When η-AuSn4 [Ccce, #68] (+1% (001) biaxial strain) is calculated with DFT (r2SCAN), the longest Sn bond length in the first coordination shell is 3.085 Å and the strain component in the direction normal to (001) is -0.932 %. We ran DFT (r2SCAN) on ε-Ag3Sn (+2% (100) biaxial strain) and found that its longest Sn bond length in the first coordination shell is 3.084 Å and its strain component in the direction normal to (100) is -2.152 %. When triclinic SnC2N2Se2 [P-1, #2] is calculated with r²SCAN+rVV10, the longest Sn bond length in the first coordination shell is 2.281 Å. When Ba2RhPdSn4 [Amm2] (at 1.5 GPa) is calculated with DFT (r2SCAN), the longest Sn bond length in the first coordination shell is 3.159 Å and the relative volume variation is -2.574 %. We ran r²SCAN+D3(BJ) on orthorhombic Mo2NbSnS8 [Amm2, #38] and found that its longest Sn bond length in the first coordination shell is 2.580 Å. When monoclinic Sn2TiTe2Se4 [C2/m, #12] (-3% (001) biaxial strain) is calculated with r²SCAN+rVV10, the longest Sn bond length in the first coordination shell is 2.881 Å and the strain component in the direction normal to (001) is 5.205 %. When monoclinic HfSnS4 [C2/m, #12] (-1.5% (100) biaxial strain) is calculated with HSE06+D3, the longest Sn bond length in the first coordination shell is 2.585 Å and the strain component in the direction normal to (100) is 0.808 %. When triclinic Ag4CdHgSn2S4Se4 [P1, #1] (at 3 gigapascals) is calculated with hybrid DFT (HSE06), the longest Sn bond length in the first coordination shell is 2.523 Å and the relative volume variation is -5.175 %. When Pd7Sn3 [C2/m] (+3% biaxial strain in the (001) plane) is calculated with DFT (r2SCAN), the longest Sn bond length in the first coordination shell is 3.650 Å. When monoclinic Sn2PtSe6 [C2/m, #12] (-2% (001) biaxial strain) is calculated with r²SCAN+rVV10, the longest Sn bond length in the first coordination shell is 2.712 Å and the strain component in the direction normal to (001) is 1.778 %. When monoclinic Ta2SnO6 [C2/m, #12] (-2.4% (001) biaxial strain) is calculated with DFT (r2SCAN), the longest Sn bond length in the first coordination shell is 2.481 Å and the strain component in the direction normal to (001) is 2.430 %. When monoclinic SnGeSe2 [C2/m, #12] (-2% strain applied along the [0001] axis) is calculated with DFT (r2SCAN), the longest Sn bond length in the first coordination shell is 2.969 Å and the ⟨ε_⊥⟩ is 0.656 %. We ran DFT (r2SCAN) on monoclinic Au3AgSn3 [Cm, #8] (+0.5% (100) biaxial strain) and found that its longest Sn bond length in the first coordination shell is 3.238 Å and its strain component in the direction normal to (100) is -0.660 %. When monoclinic TaSn2PtS8 [P2/m, #10] (+0.5% (001) biaxial strain) is calculated with r²SCAN+rVV10, the longest Sn bond length in the first coordination shell is 2.560 Å and the strain component in the direction normal to (001) is -0.437 %. When Ca3SnF2 [Cmcm] (at 0.5 GPa) is calculated with hybrid DFT (HSE06), the longest Sn bond length in the first coordination shell is 3.488 Å and the relative volume variation is -1.117 %. We ran r²SCAN+rVV10 on alpha-SnSe and found that its longest Sn bond length in the first coordination shell is 2.775 Å.